At the LAK level, YAg2Sn (No. 225) shows a formation energy of -0.2 eV/atom. At the DFT-LDA level, IrPtNiAl3 (No. 99) (remark: doubtful: it includes the strain energy of another functional's geometry) shows a formation energy of -0.9 eV/atom. According to PET-OMAD-S (machine-learned potential), ordered KI0.25Cl0.75 (No. 221) has a formation energy of -1.8 eV/atom. At the DFT (PBEsol) level, NaNSiO (R3m) shows a formation energy of -0.6 eV/atom. At the DFT (PBEsol) level, VTaNb2C4 (No. 119) shows a formation energy of -0.6 eV/atom. According to SevenNet-l3i5 (machine-learned potential), ScAuGe (No. 186) has a formation energy of -0.7 eV/atom. According to DFT (PBEsol), TiRuNiAl (No. 99) has a formation energy of -0.7 eV/atom. At the rSCAN level, Ga2AlP2As (Cm) (remark: doubtful: it includes the strain energy of another functional's geometry) shows a formation energy of -0.6 eV/atom.